Calculated properties

At the TPSS level, NbIrCoNi (space group Pmmm) shows a magnetic moment of 0.18 μB per atom.